Task: estimate the r2SCAN result for the recoil ejection of F from the surface of initially bare TiN(100), then modified (N replaced by 3 F: 5.6 per nm²) (kick along the outward normal to the F atom, which has 3 F-Ti bonds to the surface and lies 2.81 Å below the highest atom, 0.71 nm² cell at 0 K).
Answer: mean fluorine-titanium bond length to the surface before the kick 2.18 Å, Bader effective charge of the struck fluorine atom before momentum transfer -0.79 e and mean partial charge from Bader analysis on the titanium attached to it before momentum transfer 1.84 e